Simulation summary

Task: estimate the DFT-r2SCAN result for hexagonal ScPtIn [P6̄2m].
Answer: logarithmic average phonon frequency ω_log in r2SCAN 11.5 meV, defect-free London length λ_L with the r2SCAN functional 68 nm, coherence length ξ of the defect-free superconductor calculated with the r2SCAN functional 95 nm, relative spread of the superconducting gap Δ_k across the Fermi surface in r2SCAN 58 % and twice the first moment of the Eliashberg function α²F(ω) in r2SCAN 173 meV²

Q: What does DFT-r2SCAN give for trigonal Mn₃Ni₂Cu [P3̄m1]?
A: The shear elastic modulus is 55 GPa and the E-modulus is 145 GPa.

Q: What does DFT-PBEsol give for TiTaN2 [P63/mmc]?
A: The shear elastic modulus is 184 GPa and the E-modulus is 466 GPa.

Task: estimate the Boltzmann equation in r2SCAN+rVV10 result for zinc-blende MgSe (temperature: 300).
Answer: average κ_lat (r2SCAN+vdW, 300 K) 25.4 W m-1 K-1, lattice thermal conductivity along the least conductive direction at room temperature (BTE, r2SCAN) 25.37 W m-1 K-1, lattice thermal conductivity anisotropy ratio κ_max/κ_min at room temperature (BTE, r2SCAN) 1.00, mean relative phonon linewidth at room temperature (BTE, r2SCAN) 0.69 % and wave-like tunneling fraction of the lattice thermal conductivity at room temperature from the Boltzmann transport equation with r2SCAN 0.69 %

Task: estimate the r2SCAN+rVV10 result for rhombohedral ZrPt₃(011̄2) surface [R3̄m].
Answer: surface energy 2.51 J/m^2

Q: What does DFT-r2SCAN give for Mn4FeGe3N8 [P-4]?
A: The largest local moment is 3.73 Bohr magnetons, the net magnetization is 0.25 T and the absolute value of the spin polarization at E_F is 100 %.

Task: estimate the DFT-r2SCAN result for cubic NiCr₄Te₄ [P4̄3m].
Answer: largest local moment 3.71 Bohr magnetons, net magnetization 0.94 T, absolute value of the spin polarization at E_F 96 % and min(E_non-FM) − E_FM 62 meV per magnetic atom

Task: estimate the DFT-r2SCAN result for tetragonal MgTiN₂ [I4̄2d].
Answer: heat of formation -1.44 eV/atom

Task: estimate the r2SCAN+rVV10 result for monoclinic Cs₂HgZn₂SiTe₆(001) surface [C2/c].
Answer: VBM depth below vacuum 4.09 eV

Q: What does DFT-r2SCAN give for the (108) surface of In16O17 [Amm2]?
A: The surface energy is 0.64 J/m^2.

Q: What does HSEsol give for SrSb2Te8Se2 [C2221]?
A: The net magnetic moment μ is 0.00 μB/atom.

Task: estimate the vdW-DF3-opt2 result for tetragonal Na₄Cu₂GeSbS₂ [I4/mmm].
Answer: density 3.99 g/cm³, energy above the convex hull of competing phases 329 meV per atom and N(E_F) 0.22 per eV per atom

Task: estimate the Ziman's formula (on r2SCAN's electron-phonon coupling, with PBEsol's spin-orbit correction) result for KY4Bi2Te3 [R-3m] (spin-orbit: if heavy).
Answer: d ln ρ_e-ph/dT at room temperature (r2SCAN, SOC-corrected where applicable) 0.348 % per K

Task: estimate the r2SCAN+rVV10 result for orthorhombic RbErSbF₇ [Cmcm].
Answer: density 4.95 g/cm³ and energy above the convex hull of competing phases 110 meV per atom

Q: What does a calculation of effective masses (r2SCAN on HSE06's structure, without spin-orbit coupling) give for Li2CdGa2O5 [C222]?
A: The m*_DOS,e is 0.44 m0, the m*_DOS,h is 7.32 m0, the average hole effective mass is 4.82 m0, the minimum CB to CB+1 separation ΔE_min around the CBM is 2.16 eV, the effective electron mass m_n* in the direction of lowest mass is 0.42 m0 and the largest principal value of the conduction-band effective mass tensor is 0.52 m0.

Q: What does r2SCAN, for the best-conducting or the mean polarisation give for D03 Cu₃Al?
A: The energy of the lowest-lying plasmon mode for the most conducting or the mean polarization is 2.46 eV.

Q: What does r2SCAN+rVV10 give for orthorhombic GeSeS [I2₁2₁2₁]?
A: The shear elastic modulus is 16 GPa and the E-modulus is 39 GPa.

Q: What does HSEsol give for hexagonal Al₃BS₆ [P6₃]?
A: The mean atomic volume is 22.4 Å3/atom.

Q: What does DFT-r2SCAN give for tetragonal La₂Lu₆Ga [I4/mmm] (remark: the magnetic order is undecided)?
A: The largest local moment is 0.42 Bohr magnetons, the net magnetization is 0.00 T, the absolute value of the spin polarization at E_F is 0.00 % and the min(E_non-FM) − E_FM is -2 meV per magnetic atom.

Task: estimate the DFT-r2SCAN result for Ba3Ta2Si2N8 [Pca21].
Answer: calculated smallest direct band-gap energy E_g,dir 3.06 eV

Task: estimate the DFT-r2SCAN result for monoclinic Li₂ScAlS₄ [C2].
Answer: highest piezoelectric coupling k² for thickness-longitudinal vibration 15.0 %, maximum longitudinal piezoelectric strain coefficient 25.6 pC/N, maximum longitudinal piezoelectric constant e_33 1.46 C/m2, maximum e31,f 1.07 C/m2, maximum longitudinal piezoelectric voltage coefficient 123.6 mV m/N and largest ratio of the squared effective piezoelectric coefficient e31,f to the absolute permittivity 6.0 GPa

Q: What does r2SCAN+rVV10 give for monoclinic ordered Sn₃As₃.₅P₀.₅ [C2]?
A: The shear elastic modulus is 27 GPa and the E-modulus is 67 GPa.

Q: What does DFT-r2SCAN give for trigonal Tl₃InSb₂Te₂Se₄ [P3m1]?
A: The density is 7.11 g/cm³, the energy above the convex hull of competing phases is 34 meV per atom and the cohesive energy per atom is 2.78 eV/atom.

Q: What does DFT-r2SCAN give for AlSi2 [I41/amd] (spin-orbit: if heavy)?
A: The Allen-Dynes logarithmic average frequency ω_ln (r2SCAN, any SOC correction included) is 16.7 meV, the clean-limit London penetration depth (r2SCAN, with any spin-orbit correction) is 52 nm, the ξ_clean (r²SCAN, incl. spin-orbit coupling correction, if any) is 1286 nm and the r2SCAN λ⟨ω²⟩ with spin-orbit correction where applied is 332 meV².

Q: What does DFT-r2SCAN give for cubic ZrAuGa [F4̄3m]?
A: The bulk modulus B is 129 GPa.

Task: estimate the perturbation theory (r2SCAN) result for rhombohedral ordered In₀.₅Ga₀.₅Te₀.₅Se₀.₅ [R3m] (temperature: 600, bands: hse06, carriers: electrons, doping: 19).
Answer: ε_∞ used in AMSET 7.9

Task: estimate the r2SCAN+rVV10 result for LiHgPS4 [I-4].
Answer: density 4.10 g/cm³, energy above the convex hull of competing phases 14 meV per atom and cohesive energy per atom 3.17 eV/atom

Q: What does a photodiode's simulation (drift-diffusion, with HSE06's gap and AMSET on r2SCAN's bands) give for orthorhombic GaZr₂SbO₈ [Immm] (wavelength: 193, thickness: 1200, diameter: 40, bias: 3, gap: HSE06, bands: semilocal)?
A: The photodetector bandwidth is 11.88 GHz, the QE at 193 nm is 100 %, the bandwidth-efficiency product is 11.88 GHz and the photocurrent density at saturation is 2383.6 A/cm².

Task: estimate the r2SCAN+D4 result for monoclinic BiScTe₃ [C2/c] (temperature: 300).
Answer: lattice contribution to the thermal conductivity at room temperature, maximized over direction (Boltzmann equation, r2SCAN functional) 1.65 W m-1 K-1, isotopically pure average lattice thermal conductivity at room temperature (r2SCAN, BTE) 1.06 W m-1 K-1, relative weight of four-phonon processes in the scattering of heat-conducting phonons at room temperature (r2SCAN Boltzmann transport) 10.1 %, phonon mean free path at which the normalized cumulative κ_L reaches 0.5 (BTE with r2SCAN, T = 300 K) 21.8 nm, r2SCAN-BTE κ_l ∥ a at room temperature 0.59 W m-1 K-1 and κ_L along b at room temperature (r2SCAN, phonon BTE) 1.65 W m-1 K-1

Q: What does DFT-r2SCAN give for Ag2InBTe4 [I-4]?
A: The mean atomic volume is 29.1 Å3/atom.

Q: What does r2SCAN+rVV10 give for tetragonal AgCl [P4/nmm]?
A: The net magnetic moment μ is 0.00 μB/atom.

Task: estimate the r2SCAN, for the best-conducting or the mean polarisation result for monoclinic CaY₂S₃ [C2/m].
Answer: energy of the lowest-lying plasmon mode for the most conducting or the mean polarization 2.50 eV